Computed values

4H-Ge, (0001) face, 13.3 Å film, hydrogen-capped by GGA-PBE -> electron affinity χ 4.2 eV
monoclinic ZrO₂ (P2₁/c), (001) face, 10.6 Å film by GGA-PBE -> electron affinity χ 3.2 eV; vs measured: ZrO2 (phase not stated): electron affinity = 2.4 eV
AlInN₂ (P3m1), (112̄0) face, 6.6 Å film by PBEsol+D3 -> electron affinity χ 4.2 eV
1T-SnS₂, atomically thin sheet, 3 layers by HSE06@PBE -> electron affinity χ 5.0 eV; vs measured: SnS2 (P-3m1): electron affinity = 4.16 eV (single crystal, 300 K, slight surface contamination, possible band bending, XPS and IPES)
ZrGeTe4 (Cmc21), (110) surface, 3.8 Å film by HSE06@PBE -> electron affinity χ 3.4 eV
GaInSSe (R3m), atomically thin sheet, 2 layers by PBE+D3(BJ) -> electron affinity χ 4.6 eV
HgCd₄Te₅ (Imm2), (100) face, 6.9 Å film by GGA-PBE -> electron affinity χ 3.7 eV
Cd₂SSe (R3̄m), (112̄0) face, 4.0 Å film by GGA-PBE -> electron affinity χ 4.3 eV
Al₂LiNaS₄ (P3m1), (112̄0) face, 3.8 Å film by GGA-PBE -> electron affinity χ 3.0 eV
rutile GeO₂, (110) face, 12.5 Å film by GGA-PBEsol -> electron affinity χ 6.4 eV
hexagonal La₂O₃ (P3̄m1), (101̄1) face, 11.8 Å film by HSE06@PBE -> electron affinity χ 1.0 eV; vs measured: La2O3 (P-3m1): electron affinity = 1.9 eV
AlLaH₆ (R3̄m), (112̄0) face, 9.7 Å film by r²SCAN -> electron affinity χ 3.0 eV